Simulation summary

α-quartz SiO2(0001) (bare, siloxane-bridged surface, no silanols), etch step (*O)SiF3 + H2O(g) → *OH + SiF3(OH)(g) (H2O breaking the last Si-O back bond; once the site has reacted with 3 HF), 1.44 nm² cell
functional: HSE06-D3(BJ)//r2SCAN+rVV10
remark: one edge is a state of the slab's back
computed thin-slab bandgap (before the etch step, surface states included): 7.43 eV
pre-reaction highest occupied energy level of the slab with respect to vacuum: -9.52 eV
lowest unoccupied orbital energy of the initial slab on the absolute vacuum scale: -2.09 eV
computed HOMO–LUMO gap of the thin slab at the transition state, including surface states: 7.30 eV
computed electronic gap of the thin product slab (surface states included, no gas-phase products present): 7.26 eV
vacuum-aligned highest occupied level of the product slab, free of gaseous products: -9.16 eV

bare wurtzite ZnO(10-10), etch step F2(g) → 2 F (each on 2 Zn) (F2 breaking its F-F bond), 1.34 nm² cell
functional: r2SCAN+rVV10
computed thin-slab bandgap (before the etch step, surface states included): 1.23 eV
computed band gap of the thin slab with adsorbed products, including surface states: 0.08 eV